Within r²SCAN+rVV10, Pd/GaN(10-10) (single adatom, bare surface) is found to have a nearest-neighbour distance to Ga at the saddle point for the most facile hop of 2.42 angstrom, an adatom z coordinate at the saddle point of the easiest hop, with the clean surface's topmost atom at z = 0 of 1.38 angstrom, a Bader charge in the transition state (TS) of the easiest hop of 0.03 e and an absolute Hirshfeld spin moment of the adatom at the saddle point of the easiest hop of 0.00 μB.